When Al2 Ba1 La1 O6 (Fm-3m) is calculated with optB86b-vdW, the near-Fermi-level density of states (DOS, window half-width ≈ 0.4 eV) is 0.633 states/eV per atom.

We ran DFT (PBEsol) on Sn5Ge7 (P2) and found that its near-Fermi-level density of states (DOS, window half-width ≈ 0.4 eV) is 0.097 states/eV per atom.

We ran HSE06 hybrid DFT on Ni_{Ti} in L12 TiAl3 (Ni doping level: 25%) and found that its near-Fermi-level density of states (DOS, window half-width ≈ 0.4 eV) is 0.269 states/eV per atom.

We ran HSE06 hybrid DFT on N_{O} in C2 O1 Zr3 (C2/m) (substitution level 1/6) and found that its near-Fermi-level density of states (DOS, window half-width ≈ 0.4 eV) is 0.206 states/eV per atom.

When Hf_{Fe} in cubic perovskite SrFeO3 (Pm-3m) (substitution level 1/7) is calculated with WC, the near-Fermi-level density of states (DOS, window half-width ≈ 0.4 eV) is 0.201 states/eV per atom, the spin polarization ratio near the Fermi energy is -28.45 %, the net magnetic moment of the simulation cell (spin only) is 21.6 μ_B and the largest atomic spin magnetic moment is 2.962 μ_B.

When neutral Sn_{i} in Cu1 La2 Rh4 Sn3 (P-4m2) (30-atom supercell) is calculated with BEEF-vdW, the near-Fermi-level density of states (DOS, window half-width ≈ 0.4 eV) is 0.587 states/eV per atom.

We ran DFT-LDA on Cr6 Ti7 (R-3m) and found that its near-Fermi-level density of states (DOS, window half-width ≈ 0.4 eV) is 1.223 states/eV per atom.

We ran DFT (PBEsol) on Hf1 Ni1 Si3 W1 (Pm) and found that its near-Fermi-level density of states (DOS, window half-width ≈ 0.4 eV) is 0.430 states/eV per atom.

When Mn_{Mg} (next to 12 Mg) in Au1 Mg7 (Fm-3m) (substitution level 1/56) is calculated with BEEF-vdW (remark: doubtful), the near-Fermi-level density of states (DOS, window half-width ≈ 0.4 eV) is 0.483 states/eV per atom and the net magnetic moment of the simulation cell (spin only) is 1.719 μ_B.

When neutral Ti_{W} in Nb1 Se8 Ti1 W2 (P-6m2) (36-atom supercell) is calculated with DFT-LDA, the near-Fermi-level density of states (DOS, window half-width ≈ 0.4 eV) is 0.516 states/eV per atom.

When Si_{Sb} in Sb1 Ti3 (I4/mmm) (substitution level 1/9) is calculated with r2SCAN meta-GGA, the near-Fermi-level density of states (DOS, window half-width ≈ 0.4 eV) is 0.985 states/eV per atom, the spin polarization ratio near the Fermi energy is 9.16 % and the largest atomic spin magnetic moment is 0.936 μ_B.

We ran rev-vdW-DF2 on neutral V_{Pd} (14-fold site) in Ge2 La2 Pd5 (P4/mmm) (36-atom supercell) and found that its near-Fermi-level density of states (DOS, window half-width ≈ 0.4 eV) is 0.506 states/eV per atom.